Crystal & Space group & System & Theory & Remark & Result \\
\hline
the reaction Mo((CH3)3CN)2(N(CH3)2)2* → Mo((CH3)3CN)2(N(CH3)2)* + N(CH3)2* on Mo(110) precovered with 3.4 C2H5 per nm² & - & 1.75 nm² cell & harmonic transition-state theory on rev-vdW-DF2 & this method missed its lab check on clean surfaces' barriers; the layer rearranges into a higher form than its reference, and a lower one may exist; the barrier may be too high, as the path starts above the reactants' lowest state; may be too fast, as any rise to the separated fragments isn't counted & decadic logarithm of the forward rate coefficient in s⁻¹ at 200 °C 8.6; decadic logarithm of the forward rate coefficient in s⁻¹ at 300 °C 9.5; decadic logarithm of the forward rate coefficient in s⁻¹ at 400 °C 10.2 \\
asymmetric 61.9° grain boundary (1 -5 5)/(-7 -1 1) (Σ17) in bcc W & - & - & PBEsol & not checked against measurements; a lower structure may exist & grain boundary energy 2.5 J/m² \\
outward diffusion of O at the ferromagnetic Co(0001) surface & - & 2.1 O atoms/nm², from its most stable site 2.15 to 4.3 Å deep to that up to 2.15 Å deep & RPBE + harmonic transition-state theory on rescaled rev-vdW-DF2 geometries and vibrations & - & log10 of the rate coefficient in 1/s at 200 °C -3.8; log10 of the rate coefficient in 1/s at 300 °C -0.9; log10 of the rate coefficient in 1/s at 400 °C 1.2 \\
transition state in the aqueous cleavage of the Si-Si bond of SiH3-SiH3 (a cluster model of silicon) by HF with HCl & - & 3 further explicit waters, etchant at 1 mol/L, its parts already together, direct path with no adduct; at this point: Si-F forms, Si-Si breaks and 2 H transfers & B3LYP-D4/C-PCM & - & Si(central)–Si(leaving) bond length 2.656 Å; magnitude of the imaginary vibrational frequency 150 1/cm; Si···F distance for the bond being formed 1.785 Å; forming bond–leaving group bond angle 169 ° \\
GaAs:S (F-43m, [S] = 1.4×10²¹ cm⁻³, 6.25% of the As sublattice) & - & periodic array of neutral dopants, at the undoped r2SCAN lattice, no spin-orbit coupling & TASK on r²SCAN geometries & not checked against measurements & electron–dopant coupling strength (RMS matrix element × cell volume, Δk = 1.11 Å⁻¹, 0.41 eV from the CB edge) 48 eV Å³ \\
gaseous V(OH)3 & - & name: trihydroxovanadium & ωB97M-V//ωB97X-D3(BJ) & - & V 3d character of the excess-electron orbital in the relaxed anion 68 %; V 4s character of the excess-electron orbital in the relaxed anion 28 %; √⟨r²⟩ of the excess-electron orbital at the anion's equilibrium structure 1.6 Å \\
the gas-phase ligand exchange TiCpCl3 + Al(CH3)3 → Ti(CH3)CpCl2 + Al(CH3)2Cl & - & - & ωB97M-V//ωB97X-D3(BJ) & not checked against measurements & singlet TS enthalpy at 298 K with respect to the isolated reactants (step 1 of 2) -3.4 kJ mol⁻¹ \\
the Σ17 (334)[1-10] symmetric tilt grain boundary in CsCl-type RhAl & - & - & r²SCAN + Landauer transport & this method missed its lab check on pure metals' clean boundaries; a lower structure may exist & area-normalized resistance 3.10 fΩ m²; average electron reflection coefficient 56.6 %; area-normalized Landauer conductance 0.1825 ×10¹⁵ S/m² \\
tetragonal Mo$_2$N (dimolybdenum nitride) & I4$_1$/amd, #141 & solute Ag atoms, rich limits set by the pure elements or spontaneous vacancies, ignoring other compounds & PBEsol on r²SCAN geometries & the same calculation in r2SCAN missed its lab check; the host's order may not be its lowest; the perfect host can distort, which makes this less sure; may not be converged with the cell's size; this route is in doubt & equilibrium activation energy Q for diffusion via Mo vacancies in the Mo-rich limit, measured from its lowest-energy site 3.38 eV; N-rich equilibrium activation enthalpy of diffusion via V_Mo, with its most stable site as the zero of energy 3.08 eV \\
corundum (aluminum oxide) & - & oxygen interstitial, charge -2 & r²SCAN & - & ⟨q$_{Bader}$⟩ over 2 O atoms at 1.1 Å from the defect centre -1.66 e; ⟨q$_{Bader}$⟩ over 2 Al atoms at 1.6 Å from the defect centre 2.51 e; ⟨q$_{Bader}$⟩ over 2 Al atoms at 2.2 Å from the defect centre 2.50 e; ⟨q$_{Bader}$⟩ over 2 O atoms at 2.6 Å from the defect centre -1.68 e; ⟨q$_{Bader}$⟩ over 2 O atoms at 2.7 Å from the defect centre -1.67 e; ⟨q$_{Bader}$⟩ over 2 O atoms at 2.9 Å from the defect centre -1.66 e \\
monoclinic GaAl$_7$N$_8$ & Cm, #8 & indium substitutional on aluminum, an ordered alloy, on the 2a site with 4 N neighbours at a mean 1.90 Å & HSE06 & - & nearest-neighbour distance d$_{NN}$ of In (neighbour: N), charge 0 2.09 Å; In off-site displacement, q = 0 0.01 Å \\
N occupying the oxygen site in amorphous 3:2:1 In-Ga-Zn oxide & - & charge +1, as N bonded to an O, with O bonded to Ga at 1.87 Å, In at 2.16 Å, and N bonded to Ga at 1.88 Å, Ga at 1.98 Å & r²SCAN & a learned potential made the glass & oxygen–nitrogen bond length 1.485 Å; highest harmonic vibrational frequency of the defect atoms (host fixed) 864 1/cm; Bader charge of that O -0.91 e; Bader charge of that N -0.88 e \\
reaction H2* → 2 H* on Al/Ni-terminated NiAl(110) precovered with 8.5 Cl per nm² & - & 0.94 nm² cell & r²SCAN+rVV10//rev-vdW-DF2 & the same calculation in rev-vdW-DF2 missed its lab check on clean surfaces' barriers & intrinsic activation energy of the surface step, from the adsorbed reactant 0.62 eV; activation barrier for the back reaction starting from separately adsorbed products 0.19 eV; energy of the activated complex relative to the reactant in the gas phase 0.58 eV; change in transition-state energy from the clean surface, with both energies relative to the gas 0.61 eV \\
trifluoroacetylacetone (enol) adsorbed on bare Si(100), with buckled dimers (p(2×2)) & - & coverage 0.85 per nm², intact & HSE06-D3//r²SCAN+rVV10 & the same calculation in r2SCAN+rVV10 missed its lab check & adsorbate binding energy E$_b$ (more negative = stronger binding) -2.96 eV \\
amorphous In-Ga-Zn oxide (In:Ga:Zn = 4:1:1) & - & O atom (bonded to 2 In and 2 Ga; 3.63 Å from the defect) at interstitial H (charge +1; as a hydroxyl; nearest metals Zn at 2.2 Å, Zn at 2.3 Å, In at 2.7 Å, In at 2.7 Å and In at 2.8 Å) & r²SCAN & such values missed their lab check; a learned potential made the glass; includes a lasting rearrangement of the glass & ¹⁷O NMR quadrupolar coupling parameter C_Q 3.81 MHz; electric-field-gradient (EFG) asymmetry η 0.49 \\
Pca2₁ HfO$_2$ with 3.12% Ca on cation sites, compensated by vacancies on 1.56% of O sites & - & (111) film at -3% biaxial strain, one quasi-random Hf31CaO63 cell, lowest unconstrained path found for polarization reversal in 32 formula units & r²SCAN+rVV10 & - & volume per cation site at the transition state 32.23 Å³; theoretical band gap (at the transition state) 4.14 eV \\
Ba-substituted perovskite SrTiO$_3$ (1 Ba on Sr sites per 4 formula units) & - & (110) film at -2% biaxial strain, space group Pmm2, pseudocubic axes a ≤ b & PBEsol & not checked against measurements; functionals disagree on how polar it is; for one orientation of the dopants; the cell is polar, so this may be a frozen ferroelectric's response; omits the quantum motion that keeps real SrTiO3 non-polar; includes local shifts around the defects & polarization estimated from nominal ionic charges 14.7 μC cm⁻² \\
underdense amorphous InGaZnO$_4$ of density 5.24 g/cm³ & - & In atom (bonded to 5 O at 2.06 to 2.45 Å), defect-free, quenched sample 1 & r²SCAN & such values missed their lab check, which had only other elements; a learned potential made the glass; the sign means little, as η is near 1 & ¹¹⁵In nuclear quadrupole coupling constant (C_Q) -231 MHz; electric-field-gradient (EFG) asymmetry η 0.90 \\
reaction Ru(acac)* + O* → Ru(CH3C(O)CHC(CH2)O)* + OH* on Ru(10-15) & - & acac: acetylacetonate & optB88-vdW//rev-vdW-DF2 & this method puts whole depositions too far uphill & reaction energy with each species adsorbed separately -0.26 eV \\
phosphosilicate glass (PSG) with P:Si = 1:8 (Si$_{32}$P$_4$O$_{74}$ model) & - & reaction P-O + HF → P-F + H-O of one molecule with one P-O bond, at one 1.58 Å bond picked for a low transition state, with the attacked P bonded to 4 O, and the leaving O to 1 P and 1 Si at an angle of 137° to the bond & r²SCAN+rVV10 & not checked against measurements; the glass is a bond-switching model & E(pre-reaction complex) − E(empty glass) − E(free molecule) -0.80 eV \\
2H-molybdenum diselenide & P6$_3$/mmc, #194 & sodium substitutional on molybdenum & DD-RSH-CAM & - & zero-phonon energy for hole capture at a centre of charge -2 0.88 eV; E$_{rel}$ (h⁺ capture at q = -2) 0.04 eV; luminescence peak if a centre of charge -2 captures a hole radiatively 0.84 eV; emission FWHM at 300 K for hole capture in charge state -2 0.11 eV \\
second transition state in the aqueous cleavage of the Si-C bond of Si(OH)3-CH3 (a cluster model of a low-k organosilicate) by water & - & 3 further explicit waters, in pure water, associative path; at this point: Si-C breaks and H transfer & ωB97M-V/SMD//B3LYP-D4 & - & Si-C Wiberg bond order (bond to the leaving group) 0.42; IAO partial charge of the central Si 1.82 e; intrinsic atomic orbital (IAO) charge of the departing carbon -0.90 e \\
cubic RuSi (ruthenium monosilicide) & Pm-3m, #221 & V_Ru–O complex, O next to 2 Si and 1 Ru, including the vacancy's formation, O taken from O2 gas, removed Ru referred to the pure element & r²SCAN & not checked against measurements & heat of solution without zero-point correction 1.18 eV; ZPE-corrected solution energy 1.22 eV \\
*SiHCl → *SiH + *Cl over Ir(111) & - & - & rev-vdW-DF2 & this method missed its lab check & intrinsic activation energy of the surface step, from the adsorbed reactant 0.15 eV \\
regular O site near the interface between amorphous InGaZn$_4$O$_7$ and amorphous Al$_2$O$_3$ on top of it & - & 3.0 Å into the amorphous Al2O3 from interface 2, total charge +1, reaction: O-H → H on another O, sought towards the channel's middle & r²SCAN & one path at one site in one model; not checked against measurements & forward reaction barrier 0.14 eV; E$_a$,rev 0.94 eV; reaction energy -0.80 eV \\
β-ZrF$_4$(-111) slab & - & reaction Zr* + 4 F* + 2 Sn(acac)2(g) → Zr vacancy + ZrF2(acac)2(g) + 2 SnF(acac)(g) at a top Zr atom (originally bonded to 6 F), 1.80 nm² cell & ωB97M-V//r²SCAN+rVV10 & r2SCAN+rVV10 missed its lab check on which materials etch & energy of the overall reaction per atom removed 1.85 eV \\
the gas-phase dissociative ionization e⁻ + GaMe2(O2CH) → GaMe2⁺ + O2CH + 2 e⁻ & - & - & PBE0-D3(BJ)//ωB97X-D3(BJ) & not checked against measurements & 0 K thermochemical limit for the reaction 10.78 eV \\
wurtzite Ga0.75Sc0.25N with O on 12.5% of the anion sites and compensating vacancies on 4.17% of the cation sites & - & stress-free, one quasi-random Ga34Sc12N42O6 cell & LDA & not checked against measurements & open-circuit LA velocity along c, v$_L$^D 7.01 km s⁻¹ \\
TiN(100) (clean surface) & - & reaction MoF6 → MoF6* (between the inhibitors) at a full inhibitor layer of bis(dimethylamino)dimethylsilane (bound by SiMe2(NMe2)2 → SiC4H12N* + C2H6N*; 1.1 per nm²), less one molecule per cell,, 1.78 nm² cell & rev-vdW-DF2//r²SCAN+rVV10 & not checked against measurements & reaction energy with the products still adsorbed, referenced to the separated reactants -4.43 eV \\
gas-phase ligand exchange Pt(MeCp)(CH3)3 + AlH3 → PtH(CH3)3 + AlH2(MeCp) & - & - & transition-state theory with Eckart tunneling on ωB97M-V//ωB97X-D3(BJ) & not checked against measurements; the pair may be trapped as a complex & log₁₀ reaction probability per collision (100 °C, high-pressure limit) -10.0; log₁₀ reaction probability per collision (200 °C, high-pressure limit) -7.4; log₁₀ reaction probability per collision (300 °C, high-pressure limit) -6.3; log₁₀ reaction probability per collision (400 °C, high-pressure limit) -6.0 \\
HfRuSi & P-62m & r2SCAN structure & PBEsol & - & ρ₀λ product along a (constant mean free path approximation) 41.1 ×10⁻¹⁶ Ω m²; product of bulk resistivity and electron mean free path for current along c, with constant mean free path 6.78 ×10⁻¹⁶ Ω m²; resistivity times electron mean free path (same λ for all states, from the directional mean of the conductivity) 15.3 ×10⁻¹⁶ Ω m² \\
N_O in amorphous In-Zn oxide (In:Zn = 1:2) & - & mean over sites & HISS & a learned potential made the glass; not checked against measurements, and a related check on crystals missed; a single hole may be bound too weakly & effective correlation energy U -0.04 eV \\